compound	case	method	result
(2×1)-reconstructed Si(001) with all other surface sites left bare	band of the Si-H stretch of SiH bonded to three Si (one mode per cell) at the reacting site before the step Cl* + H* → HCl(g) (at the two atoms of one dimer (Si-Cl and Si-H)), lateral cell size 2.4 nm²	r2SCAN+rVV10	bond length averaged over the stretching bonds 1.490 Å; bond-projected interatomic force constant in Cartesian coordinates 16.4 eV/Å²
α-cristobalite SiO2(101) with 4.9 Si-H per nm²	band of the Si-H stretch of SiH bonded to three O (8 modes per cell), lateral cell size 1.6 nm²	rev-vdW-DF2	bond length averaged over the stretching bonds 1.478 Å